DD-r2SCAN gives As on O's site in β-Ga2O3 in C2/m (on the O site with 3 Ga neighbours at a mean 1.91 Å, net spin 1 μB at charge 0 and 0 μB at charge -1) (remark: one charge is never the lowest (negative U); the host also self-traps holes; such barriers missed their lab check, and real ones can be far lower) a Marcus activation energy for hole capture by the defect in charge state -1 of 1.40 eV.

r2SCAN + a Boltzmann size-effect model predicts that CrB-type YSi in Cmcm, no. 63 ((100)-oriented single crystal, current in the (100) plane at 90° to [001], completely diffuse boundary scattering at the surfaces) (remark: not checked against measurements; its bulk resistivity comes from a calculation that missed its lab check) has a resistivity at 295 K for a film thickness of 5 nm of 57.2 micro-ohm cm, a resistivity at 295 K for a film thickness of 10 nm of 47.8 micro-ohm cm and a resistivity at 295 K for a film thickness of 20 nm of 42.8 micro-ohm cm.

DFT (PBEsol) predicts that rutile TiO2 with 1 Be for Ti and 2 F for O in 8 formula units (lowest arrangement found, stress-free, space group Cm, the ideal rutile cell's axes a ≤ b) (remark: not checked against measurements) has a lattice parameter a of 4.595 angstrom, a unit-cell edge length b of 4.643 angstrom, a lattice constant c of 2.922 angstrom, a Vf.u. of 31.16 Å^3 and a maximum deviation from 90° of the angles between lattice vectors of 0.5 °.

PBEsol + defect scattering theory gives aluminum-site tungsten (W_Al) in Mo3Al in Pm-3n, no. 223 (remark: not checked against measurements) a residual resistivity per atomic percent in the dilute limit of 36.6 μΩ cm per at.%.

RPBE + Boltzmann transport with electron-phonon scattering gives β-LiPb in Pm-3m, no. 221 (remark: the same calculation in r2SCAN missed its lab check; the lattice has imaginary phonons at 295 K in one or more functionals; the phonons aren't converged) an electron-phonon resistivity ρe-ph at T = 295 K of 15.3 micro-ohm cm and a phonon-limited electron mean free path at 295 K, calculated as ρλ divided by the phonon-limited resistivity of 5.85 nm.

PBE0-D3(BJ)//ωB97X-D3(BJ) predicts that the electron-attachment-induced fragmentation of vapor-phase SiCl3Br into SiCl2Br⁻ and neutral Cl (remark: not checked against measurements) has a thermochemical reaction threshold ΔE(0 K) of 1.62 eV.

ωB97M-V//ωB97X-D3(BJ) predicts that the gas-phase dissociation EtOH⁺ → CH2OH + CH3⁺ (parent molecule: ethanol) (remark: not checked against measurements) has a dissociation energy D_0 of 3.24 eV.

harmonic transition-state theory on r2SCAN+rVV10//rev-vdW-DF2 predicts that *AlHI → *AlH + *I over Cu(111) (remark: the same calculation in rev-vdW-DF2 missed its lab check on barriers; an adsorbate has partly split) has a lg(k_fwd/s⁻¹) at 200 °C of 11.9, a lg(k_fwd/s⁻¹) at 300 °C of 12.0 and a lg(k_fwd/s⁻¹) at 400 °C of 12.0.

LAK on r2SCAN geometries gives an O atom (bonded to 1 Ga and 2 Zn; 3.61 Å from the defect) at an O vacancy (charge +2; the missing O was bonded to 1 In, 1 Ga and 1 Zn; nearest metals Zn at 2.3 Å, In at 2.6 Å, Ga at 2.7 Å, Zn at 3.2 Å and In at 3.4 Å) in amorphous InGaZnO4 (remark: such values missed their lab check; a learned potential made the glass) an electric quadrupole coupling constant C_Q of the O-17 nucleus of 5.01 MHz.

DFT (r2SCAN) predicts that N_O in amorphous In-Ga-Zn-O (In:Ga:Zn = 5:1:3) (O site with d(O–Ga) = 1.79 Å, d(O–Zn) = 1.88 Å, d(O–In) = 2.10 Å in the defect-free cell) (remark: a learned potential made the glass; not checked against measurements, and a related check on crystals missed; a single hole may be bound too weakly; one site in one model) has a charge-state transition level (+1/0) under the CBM of 0.06 eV, a charge-state transition level (0/-1) under the CBM of -0.40 eV, a charge-state transition level (+1/0) referenced to the VBM of 0.92 eV and a charge-state transition level (0/-1) referenced to the VBM of 1.39 eV.

r2SCAN + dilute-defect thermodynamics with r2SCAN vibrations gives a missing aluminum atom (v_Al) in Al3Ni in Pnma, no. 62 (.m. site of multiplicity 4) (remark: this method missed its lab check on diffusion in compounds) a log10 of the equilibrium defect site fraction (per lattice site) at 400 °C, on-stoichiometry of -10.7, a log10 ceq (per lattice site) at 400 °C, Al-rich by 0.2 at.% of -12.4 and a log10 ceq (per lattice site) at 400 °C, Ni-rich by 0.2 at.% of -9.4.

PBE0-D3(BJ)//ωB97X-D3(BJ) gives the reaction HfCl3(OCH2CF3)(g) → HfCl3(g) + OCH2CF3(g) (remark: not checked against measurements) a BDE at 0 K of 5.20 eV.

r2SCAN+rVV10 predicts that wurtzite-type Al0.67Sc0.33N doped with calcium on 4.17% of the cation sites and oxygen on 4.17% of the anion sites (fully relaxed Al30Sc16Ca2N46O2 supercell, one special quasi-random structure) has a density ρ of 3.380 g/cm^3, an effective polar phonon frequency (⊥ c) of 599 cm⁻¹ and an effective IR-active phonon frequency for E ∥ c of 447 cm⁻¹.

rev-vdW-DF2//r2SCAN+rVV10 predicts that hexafluoroacetylacetone (enol) adsorbed on methyl-terminated amorphous SiO2 with residual OH (2.8 Si-CH3 and 1.4 OH per nm²), a model of SiOCH (slab cell with a surface area of 1.45 nm²) (remark: not checked against measurements; one patch of a glass that a learned potential made; the slab may have a lower form) has an E_ads of the molecule (negative = bound) of -0.74 eV.

rev-vdW-DF2 predicts that the surface reaction Co(CH2CHCH2)(CO)3(ads) + H(ads) → Co(CO)3(ads) + CH3CHCH2(ads) on Co/Si-terminated CoSi(100) (remark: the saddle is only one stage's, and another may be higher; DFT didn't follow the whole path) has a stretched Co-C bond length in the TS geometry (bond breaking) of 2.06 angstrom, a length of the forming C-H bond in the transition state of 1.73 angstrom, a modulus of the imaginary harmonic frequency of the transition structure on a rigid slab of 665 cm⁻¹, a Bader charge on the adsorbate in the transition state (net) of -0.60 e and a ΔZPE‡ (forward) of -0.02 eV.

DFT (r2SCAN) gives an O atom (bonded to 3 In; 3.31 Å from the defect) at an O vacancy holding two H (charge +2; as one H on metal and a hydroxyl; the missing O was bonded to 3 In; nearest metals In at 1.8 Å, In at 2.3 Å, In at 2.3 Å, In at 3.2 Å and In at 3.6 Å) in amorphous In-Ga-Zn-O (In:Ga:Zn = 10:1:1) (remark: such values missed their lab check; a learned potential made the glass) an electric quadrupole coupling constant C_Q of the O-17 nucleus of 4.64 MHz and a quadrupole asymmetry parameter η of 0.22.

DFT (r2SCAN) gives an O atom (bonded to 1 Ga and 3 Zn at 1.83 to 2.07 Å) in amorphous In-Ga-Zn-O (In:Ga:Zn = 3:1:2) (melt-quench model no. 4, without defects) (remark: such values missed their lab check; a learned potential made the glass; the sign means little, as η is near 1) an electric quadrupole coupling constant C_Q of the O-17 nucleus of 2.38 MHz and a quadrupole asymmetry parameter η of 0.95.

HSE06 (partly with r2SCAN force constants) + T-matrix and Boltzmann transport predicts that silicon-site antimony (Sb_Si) in β-Si3N4 (charge state +1, free-carrier scattering neglected, directionally averaged) (remark: the same calculation in r2SCAN missed its lab check on dopants that give free carriers; the defect's scattering is probably a little low; may not be converged in the phonon mesh; this method makes the pure crystal's conductivity far too high) has a κph (T = 300 K, n_def = 1 × 10¹⁷ cm⁻³) of 203 W/(m·K), a lattice thermal conductivity (LTC) with 1 × 10^18 defects/cm^3 at T = 300 K of 195 W/(m·K), a lattice thermal conductivity at 300 K for a defect concentration of 1 × 10¹⁹ cm⁻³ of 152 W/(m·K) and a lattice thermal conductivity at 300 K for a defect concentration of 1 × 10²⁰ cm⁻³ of 72.3 W/(m·K).

binary-encounter-Bethe (BEB) theory on Hartree-Fock orbitals with an ωB97M-V threshold gives gaseous Al(acac)2 (name: bis(acetylacetonato)aluminium) (remark: not checked against measurements) a total electron-impact ionization cross section at 8 eV of 0.875 Å², a total electron-impact ionization cross section at 10 eV of 1.37 Å², a total electron-impact ionization cross section at 12 eV of 2.19 Å², a total electron-impact ionization cross section at 15 eV of 4.07 Å², a total electron-impact ionization cross section at 20 eV of 9.62 Å² and a total electron-impact ionization cross section at 30 eV of 19.0 Å².

r2SCAN+rVV10 gives the polar Pca2₁ phase of ZrO2 with 6.25 cat.% Sc and compensating vacancies on 1.56% of O sites ((001)-oriented film at -1% biaxial strain, single Zr30Sc2O63 special quasirandom structure) (remark: not checked against measurements) a lattice parameter a of 5.208 angstrom, a cell parameter b of 5.009 angstrom and a c of 5.127 angstrom.

HSE06 on r2SCAN+rVV10 geometries predicts that Ti-site-substituted CaTiO3 in the perovskite structure (6 Zr per 8 f.u.) (one quasi-random realization, no residual stress) (remark: not checked against measurements) has a ΔE vs. 0.25 CaTiO3 (perovskite) + 0.75 CaZrO3 (perovskite) of 55.8 meV per formula unit.

r2SCAN + transition-state theory gives an O vacancy in amorphous In2O3 (180-atom sample no. 2) (remark: a learned potential made the glass; not checked against measurements; corrected for the glass's own relaxation) an activation energy of the defect diffusion coefficient, charge +2, 100–400 °C of 1.14 eV and a log D0 (base 10, D0 in cm²/s) from the Arrhenius relation D = D0 exp(-Ea/kT), q = +2, 100 to 400 °C of -2.0.

ωB97M-V//ωB97X-D3(BJ) gives the gas-phase dissociation AlMe2(nPr) → AlMe(nPr) + CH3 (remark: not checked against measurements) a BDE at 0 K of 3.65 eV.

rev-vdW-DF2 gives C2H4(ads) → 2 CH2(ads) on CoAl(110) with Al/Co termination (remark: this method missed its lab check; the program warned about an electronic state) a forward barrier Ea,fwd, referenced to the adsorbed reactant of 1.26 eV and an apparent activation barrier, referenced to the gas-phase reactant of -0.13 eV.